Calculated properties

formula	symmetry	system	theory	hole effective mass (harmonic mean over directions) [m_0]
C6H8B2Te4	P-1	at 0.5 GPa	rVV10	1.018